Computed values

crystal; space group; system; functional; remark; result
Hf2AlSi2; Immm; neutral Si vacancy, 30-atom cell, from the pure elements; PET-MAD-S 1.6 (machine-learned potential); -; defect formation energy 1.46 eV
LuVO4; C2/c, #15; Lu-site Rh (Rh(Lu)), on 1 of 4 sublattice sites; r2SCAN+rVV10; -; "net spin moment of the cell 4 μB; largest spin moment on one atom 2.653 μB"
Cu3Sn; P63/mmc; Ta substituting for Sn, 1 in 6; PET-OMAD-S (machine-learned potential); -; substitution energy 1.17 eV
RbNaZnS2; C2/c, #15; -; PBEsol; -; volume 25.0 Å³ per atom
WMo3Se7Te; P3m1, #156; W-site In (In(W)), on 1 of 4 sublattice sites; MS0; doubtful; "net spin moment of the cell 0.111 μB; largest spin moment on one atom 0.018 μB"
Ga3Al2PAs4; P1; neutral Al-on-As antisite (site 4 of 4), 30-atom cell; PBEsol+D3(BJ); doubtful; net spin moment of the cell 0.000 μB
Zr4NbZn3; P4/mmm, #123; -; HSE06; -; energy of formation -0.18 eV per atom
Pb4SnSTe4; Cm, #8; Te-site Bi (Bi(Te)) (site 4 of 4), on 1 of 12 sublattice sites; SevenNet-0 (machine-learned potential); doubtful: it includes the strain energy of another functional's geometry; substitution energy 1.02 eV
CuAgBiO4; P-1, #2; -; LDA; doubtful: it includes the strain energy of another functional's geometry; energy of mixing from Cu2BiO4 and Ag2BiO4 in the I41/a structure 8.387 meV/atom
Sc5In3N8; P4mm, #99; -; PBEsol; -; "shear modulus (Hill average) 131.1 GPa; Young's modulus (Hill average) 322.3 GPa; elastic constant C11 394.5 GPa; elastic constant C12 84.25 GPa; elastic constant C13 124.8 GPa"
CsScS2; R3m, #160; S-site Sb (Sb(S)) (site 2 of 2), on 1 of 14 sublattice sites; r2SCAN; -; "lattice constant a 3.896 Å; lattice constant c 24.43 Å; mean distance from the doped site to its 3 nearest neighbours 2.949 Å; change in volume per atom 2.903 %"
Ni2AuIn2; P3m1, #156; neutral vacancy on the Au sublattice (V(Au)) (11-fold site), supercell size: 30 atoms, reference: pure elements; HSE06; doubtful: it includes the strain energy of another functional's geometry; defect formation energy 1.74 eV
InGa5PAs5; Pm, #6; Ga-site Cd (Cd(Ga)) (site 4 of 5), on 1 of 10 sublattice sites; optB88-vdW; doubtful: it includes the strain energy of another functional's geometry; substitution energy 1.06 eV
Ni2Al2Se5; P-3m1, #164; 2D sheet, 1-layer-thick film; rVV10; "not the ground state; doubtful"; density of states within about 0.2 eV of the Fermi level 0.462 states/eV per atom
Ti6ZnBi; Pm-3, #200; -; PBEsol+DMFT; -; "largest lasting moment of a d shell in the paramagnet 0.295 μB; largest instantaneous moment of a d shell 1.711 μB"
Ag4Cu; I4/m; -; OFR2; -; density of states within about 0.2 eV of the Fermi level 0.273 states/eV per atom